Relaxed structures from a DFT study of Mo(C6H6)2 adsorbed on Ru(0001), with a quarter layer of O in hcp hollows (2×2)

They can include metastable forms and reference structures, such as a clean host or a free molecule. Learned potentials proposed many of the starting structures, and made any amorphous part.

A slab (12 C, 12 H, 1 Mo, 4 O and 64 Ru atoms), relaxed in r2SCAN+rVV10 with the first 32 atoms held:
93
Lattice="10.788 0 0 -5.394 9.3427 0 0 0 28" pbc="T T F"
Ru 0 1.557 5
Ru 2.697 1.557 5
Ru 5.394 1.557 5
Ru 8.091 1.557 5
Ru -1.349 3.893 5
Ru 1.349 3.893 5
Ru 4.045 3.893 5
Ru 6.743 3.893 5
Ru -2.697 6.229 5
Ru 0 6.229 5
Ru 2.697 6.229 5
Ru 5.394 6.229 5
Ru -4.045 8.564 5
Ru -1.349 8.564 5
Ru 1.349 8.564 5
Ru 4.045 8.564 5
Ru 1.349 0.779 7.126
Ru 4.045 0.779 7.126
Ru 6.743 0.779 7.126
Ru 9.44 0.779 7.126
Ru 0 3.114 7.126
Ru 2.697 3.114 7.126
Ru 5.394 3.114 7.126
Ru 8.091 3.114 7.126
Ru -1.349 5.45 7.126
Ru 1.349 5.45 7.126
Ru 4.045 5.45 7.126
Ru 6.743 5.45 7.126
Ru -2.697 7.786 7.126
Ru 0 7.786 7.126
Ru 2.697 7.786 7.126
Ru 5.394 7.786 7.126
Ru 0.007 1.553 9.217
Ru 5.4 1.555 9.24
Ru 6.739 3.92 9.221
Ru -2.695 6.229 9.214
Ru 2.709 6.234 9.216
Ru -1.358 8.553 9.226
Ru 2.706 1.546 9.254
Ru 8.094 1.528 9.251
Ru -1.317 3.9 9.283
Ru 1.345 3.893 9.276
Ru 4.068 3.894 9.263
Ru 0.011 6.204 9.278
Ru 5.404 6.195 9.262
Ru -4.014 8.578 9.253
Ru 1.363 8.569 9.265
Ru 4.014 8.578 9.264
Ru 8.081 3.11 11.244
Ru 1.389 0.716 11.342
Ru 1.281 5.413 11.345
Ru 4.149 5.431 11.337
Ru -0.008 7.82 11.285
Ru 5.389 7.791 11.255
Ru -2.73 7.855 11.342
Ru 3.958 0.693 11.391
Ru 9.383 0.739 11.357
Ru 6.797 0.794 11.382
Ru 2.752 3.118 11.404
Ru 0 3.203 11.364
Ru 5.462 3.21 11.413
Ru -1.259 5.412 11.358
Ru 6.673 5.434 11.356
Ru 2.694 7.913 11.358
O -0.011 1.56 12.514
O -2.687 6.218 12.505
O 2.723 6.246 12.46
O 6.349 2.139 12.954
H 2.087 3.617 13.106
Mo 4.459 1.77 13.315
C 2.865 3.189 13.852
H 3.985 5.048 14.043
H 1.767 1.329 14.163
H 1.09 6.236 14.181
H -1.319 6.767 14.379
C 0.777 7.235 14.456
C 2.465 2.025 14.618
C 3.622 4.179 14.578
C -0.573 7.526 14.579
H 2.793 7.981 14.569
C 1.744 8.219 14.695
C -0.97 8.797 14.999
C 6.751 0.143 15.092
H -2.018 8.991 15.177
C 5.389 0.436 15.26
H 7.491 0.915 15.265
H 5.098 1.373 15.736
C 3.851 4.066 15.927
C 2.603 2.018 16.029
H 4.434 4.833 16.424
H 2.153 1.206 16.59
C 3.293 3.006 16.683
H 3.408 2.984 17.759

A slab (12 C, 12 H, 1 Mo, 4 O and 64 Ru atoms), relaxed in r2SCAN+rVV10 with the first 32 atoms held:
93
Lattice="10.788 0 0 -5.394 9.3427 0 0 0 28" pbc="T T F"
Ru 0 1.557 5
Ru 2.697 1.557 5
Ru 5.394 1.557 5
Ru 8.091 1.557 5
Ru -1.349 3.893 5
Ru 1.349 3.893 5
Ru 4.045 3.893 5
Ru 6.743 3.893 5
Ru -2.697 6.229 5
Ru 0 6.229 5
Ru 2.697 6.229 5
Ru 5.394 6.229 5
Ru -4.045 8.564 5
Ru -1.349 8.564 5
Ru 1.349 8.564 5
Ru 4.045 8.564 5
Ru 1.349 0.779 7.126
Ru 4.045 0.779 7.126
Ru 6.743 0.779 7.126
Ru 9.44 0.779 7.126
Ru 0 3.114 7.126
Ru 2.697 3.114 7.126
Ru 5.394 3.114 7.126
Ru 8.091 3.114 7.126
Ru -1.349 5.45 7.126
Ru 1.349 5.45 7.126
Ru 4.045 5.45 7.126
Ru 6.743 5.45 7.126
Ru -2.697 7.786 7.126
Ru 0 7.786 7.126
Ru 2.697 7.786 7.126
Ru 5.394 7.786 7.126
Ru 0.007 1.552 9.217
Ru 5.4 1.554 9.24
Ru 6.739 3.92 9.221
Ru -2.695 6.229 9.213
Ru 2.709 6.233 9.216
Ru -1.358 8.553 9.225
Ru 2.706 1.545 9.255
Ru 8.094 1.528 9.251
Ru -1.317 3.9 9.283
Ru 1.345 3.893 9.276
Ru 4.068 3.893 9.263
Ru 0.01 6.204 9.277
Ru 5.404 6.195 9.262
Ru -4.014 8.578 9.253
Ru 1.363 8.569 9.264
Ru 4.014 8.578 9.264
Ru 8.081 3.11 11.244
Ru 1.389 0.715 11.342
Ru 1.28 5.412 11.344
Ru 4.149 5.43 11.337
Ru -0.008 7.819 11.285
Ru 5.389 7.79 11.255
Ru -2.73 7.855 11.342
Ru 3.958 0.693 11.39
Ru 9.383 0.739 11.357
Ru 6.796 0.793 11.382
Ru 2.752 3.117 11.402
Ru 0.001 3.202 11.364
Ru 5.462 3.208 11.413
Ru -1.259 5.412 11.357
Ru 6.672 5.433 11.355
Ru 2.694 7.912 11.358
O -0.011 1.56 12.514
O -2.688 6.217 12.504
O 2.721 6.245 12.46
O 6.35 2.138 12.955
H 2.093 3.618 13.113
Mo 4.46 1.766 13.315
C 2.872 3.19 13.854
H 4.004 5.046 14.033
H 1.77 1.336 14.177
H 1.042 6.196 14.178
H -1.358 6.757 14.39
C 0.743 7.2 14.451
C 2.475 2.029 14.625
C 3.641 4.179 14.572
C -0.602 7.507 14.583
H 2.768 7.922 14.552
C 1.723 8.174 14.682
C -0.981 8.784 15.002
C 6.748 0.103 15.075
H 7.498 0.867 15.24
H -2.026 8.991 15.186
C 5.391 0.414 15.251
H 5.115 1.356 15.725
C 3.883 4.065 15.918
C 2.625 2.024 16.036
H 4.474 4.83 16.409
H 2.175 1.217 16.604
C 3.325 3.01 16.681
H 3.451 2.99 17.756

The free adsorbate (12 C, 12 H and 1 Mo atoms), relaxed in r2SCAN+rVV10:
25
pbc="F F F"
Mo 0.202 -0.459 -0.759
C -2.129 1.085 0.951
C -2.032 0.586 -0.346
C -1.049 1.123 -1.264
C -0.073 2.03 -0.697
C -0.219 2.494 0.608
C -1.246 2.047 1.437
H -2.929 0.723 1.587
H -2.816 -0.058 -0.726
H -1.206 1.071 -2.348
H 0.655 2.5 -1.348
H 0.48 3.238 0.975
H -1.355 2.439 2.439
C 2.265 -1.261 -0.871
C 2.069 -0.56 0.354
C 0.973 -0.892 1.209
C 0.079 -1.94 0.83
C 0.272 -2.643 -0.395
C 1.346 -2.28 -1.258
H 3.042 -0.95 -1.556
H 2.702 0.284 0.595
H 0.777 -0.305 2.098
H -0.796 -2.141 1.433
H -0.455 -3.374 -0.721
H 1.443 -2.754 -2.226

A slab (12 C, 12 H, 1 Mo, 4 O and 64 Ru atoms), relaxed in rev-vdW-DF2 with the first 32 atoms held:
93
Lattice="10.8452 0 0 -5.4226 9.3922 0 0 0 28.1484" pbc="T T F"
Ru 0 1.565 5.027
Ru 2.711 1.565 5.027
Ru 5.423 1.565 5.027
Ru 8.134 1.565 5.027
Ru -1.356 3.914 5.027
Ru 1.356 3.914 5.027
Ru 4.066 3.914 5.027
Ru 6.779 3.914 5.027
Ru -2.711 6.262 5.027
Ru 0 6.262 5.027
Ru 2.711 6.262 5.027
Ru 5.423 6.262 5.027
Ru -4.066 8.609 5.027
Ru -1.356 8.609 5.027
Ru 1.356 8.609 5.027
Ru 4.066 8.609 5.027
Ru 1.356 0.783 7.164
Ru 4.066 0.783 7.164
Ru 6.779 0.783 7.164
Ru 9.49 0.783 7.164
Ru 0 3.131 7.164
Ru 2.711 3.131 7.164
Ru 5.423 3.131 7.164
Ru 8.134 3.131 7.164
Ru -1.356 5.479 7.164
Ru 1.356 5.479 7.164
Ru 4.066 5.479 7.164
Ru 6.779 5.479 7.164
Ru -2.711 7.827 7.164
Ru 0 7.827 7.164
Ru 2.711 7.827 7.164
Ru 5.423 7.827 7.164
Ru 8.136 1.538 9.3
Ru 0.007 1.561 9.267
Ru 2.719 1.556 9.303
Ru 5.427 1.562 9.29
Ru -1.327 3.919 9.33
Ru 1.354 3.913 9.322
Ru 4.087 3.913 9.313
Ru 6.776 3.938 9.272
Ru 0.01 6.239 9.325
Ru 5.432 6.229 9.308
Ru -2.709 6.261 9.263
Ru 2.723 6.265 9.266
Ru -4.038 8.622 9.3
Ru -1.364 8.598 9.273
Ru 1.368 8.614 9.311
Ru 4.038 8.622 9.311
Ru 8.128 3.127 11.307
Ru 5.417 7.831 11.318
Ru -0.008 7.862 11.343
Ru 1.393 0.72 11.401
Ru 3.978 0.696 11.449
Ru 9.432 0.743 11.416
Ru 6.826 0.797 11.441
Ru -0.001 3.216 11.422
Ru -1.268 5.441 11.417
Ru 1.289 5.443 11.405
Ru 4.167 5.462 11.396
Ru 6.709 5.463 11.416
Ru -2.743 7.892 11.402
Ru 2.708 7.949 11.416
Ru 2.772 3.128 11.473
Ru 5.485 3.219 11.473
O 2.731 6.279 12.531
O -0.014 1.567 12.581
O -2.7 6.25 12.573
O 6.377 2.143 13.022
H 2.095 3.651 13.17
Mo 4.482 1.781 13.388
C 2.872 3.205 13.923
H 4.037 5.05 14.111
H 1.738 1.356 14.226
H 1.053 6.252 14.302
H -1.369 6.786 14.512
C 3.651 4.184 14.65
C 0.739 7.261 14.574
C 2.442 2.05 14.69
C -0.617 7.553 14.703
H 2.766 8.01 14.674
C 1.709 8.251 14.801
C -1.014 8.833 15.108
C 6.745 0.135 15.185
C 5.377 0.433 15.35
H 7.491 0.914 15.349
H -2.069 9.031 15.289
H 5.089 1.376 15.832
C 3.869 4.072 16.009
C 2.578 2.038 16.104
H 4.467 4.834 16.511
H 2.111 1.228 16.668
C 3.285 3.021 16.763
H 3.396 2.997 17.848

A slab (12 C, 12 H, 1 Mo, 4 O and 64 Ru atoms), relaxed in vdW-DF2 with the first 32 atoms held:
93
Lattice="11.1785 0 0 -5.5893 9.6809 0 0 0 29.0136" pbc="T T F"
Ru 0 1.613 5.181
Ru 2.795 1.613 5.181
Ru 5.589 1.613 5.181
Ru 8.384 1.613 5.181
Ru -1.398 4.034 5.181
Ru 1.398 4.034 5.181
Ru 4.191 4.034 5.181
Ru 6.987 4.034 5.181
Ru -2.795 6.455 5.181
Ru 0 6.455 5.181
Ru 2.795 6.455 5.181
Ru 5.589 6.455 5.181
Ru -4.191 8.874 5.181
Ru -1.398 8.874 5.181
Ru 1.398 8.874 5.181
Ru 4.191 8.874 5.181
Ru 1.398 0.807 7.384
Ru 4.191 0.807 7.384
Ru 6.987 0.807 7.384
Ru 9.782 0.807 7.384
Ru 0 3.227 7.384
Ru 2.795 3.227 7.384
Ru 5.589 3.227 7.384
Ru 8.384 3.227 7.384
Ru -1.398 5.647 7.384
Ru 1.398 5.647 7.384
Ru 4.191 5.647 7.384
Ru 6.987 5.647 7.384
Ru -2.795 8.068 7.384
Ru 0 8.068 7.384
Ru 2.795 8.068 7.384
Ru 5.589 8.068 7.384
Ru 0.016 1.608 9.54
Ru -2.8 6.449 9.544
Ru 2.806 6.439 9.544
Ru -1.418 8.855 9.538
Ru 2.806 1.607 9.592
Ru 5.589 1.618 9.594
Ru 8.399 1.599 9.581
Ru -1.378 4.035 9.615
Ru 1.376 4.045 9.562
Ru 4.204 4.035 9.594
Ru 6.993 4.059 9.589
Ru 0.013 6.433 9.612
Ru 5.596 6.422 9.605
Ru -4.149 8.894 9.61
Ru 1.413 8.876 9.581
Ru 4.165 8.889 9.603
Ru 7.039 0.77 11.698
Ru 8.354 3.195 11.672
Ru -0.001 8.136 11.671
Ru 5.594 8.081 11.663
Ru 1.462 0.743 11.784
Ru 4.225 0.709 11.811
Ru 9.68 0.757 11.77
Ru -0.001 3.334 11.779
Ru 2.783 3.263 11.821
Ru 5.653 3.288 11.779
Ru -1.304 5.599 11.768
Ru 1.319 5.584 11.787
Ru 4.285 5.623 11.776
Ru 6.9 5.626 11.768
Ru -2.805 8.169 11.77
Ru 2.782 8.179 11.771
O -0.04 1.608 12.907
O -2.778 6.459 12.914
O 2.809 6.477 12.906
Mo 3.808 2.193 13.726
O 5.333 3.135 13.948
H 0.157 7.115 14.563
H -1.829 5.771 15.198
H 5.69 9.473 15.215
C 0.214 6.429 15.402
C 1.083 0.148 15.497
H 0.495 2.225 15.488
C 1.303 1.522 15.643
H -3.629 7.857 15.559
C -3.456 8.918 15.692
C -0.909 5.673 15.763
H 2.287 6.859 15.797
C 2.586 1.998 15.991
C -2.177 9.376 16.026
C 1.417 6.291 16.104
C 3.647 1.074 16.179
H 2.723 3.05 16.217
H -1.367 8.673 16.167
H 4.62 1.425 16.501
C -0.829 4.781 16.84
H -1.694 4.191 17.118
C 1.492 5.403 17.185
C 0.37 4.649 17.553
H 2.419 5.301 17.738
H 0.43 3.961 18.388
